DFT results

PET-OMAD-S (machine-learned potential) predicts that GaAl2N3 in I-4m2, no. 119 has a single-crystal elastic constant C44 of 154.8 GPa, a Poisson's ratio (Voigt–Reuss–Hill average) of 0.259, a Vickers hardness (empirical model) of 16.48 GPa, an isotropic aggregate VP of 8.886 km s⁻¹, a speed of sound (shear waves, polycrystal) of 5.065 km s⁻¹ and a θD from the mean sound velocity of 758.6 K.
PBEsol gives wurtzite HgS a single-crystal elastic constant C44 of 13.20 GPa, a Poisson's ratio (Voigt–Reuss–Hill average) of 0.379, an isotropic aggregate VP of 3.264 km s⁻¹, a speed of sound (shear waves, polycrystal) of 1.440 km s⁻¹ and a θD from the mean sound velocity of 164.3 K. As measured, HgS (cinnabar, P3121) has a longitudinal speed of sound of 2.4 km/s and a transverse speed of sound of 1.27 km/s. As measured, HgS (phase not stated) has a Debye temperature of 152 K (calorimetric, extrapolated to 0 K).
PET-OMAD-S (machine-learned potential) gives GeSiC2 in P-4m2, no. 115 a single-crystal elastic constant C44 of 201.1 GPa, a Poisson's ratio (Voigt–Reuss–Hill average) of 0.183, a Vickers hardness (empirical model) of 23.74 GPa, an isotropic aggregate VP of 9.312 km s⁻¹, a speed of sound (shear waves, polycrystal) of 5.803 km s⁻¹ and a θD from the mean sound velocity of 853.7 K.
PET-OMAD-S (machine-learned potential) gives chalcopyrite GaAlN2 a single-crystal elastic constant C44 of 150.8 GPa, a Poisson's ratio (Voigt–Reuss–Hill average) of 0.261, a Vickers hardness (empirical model) of 16.11 GPa, an isotropic aggregate VP of 8.346 km s⁻¹, a speed of sound (shear waves, polycrystal) of 4.745 km s⁻¹ and a θD from the mean sound velocity of 707.7 K.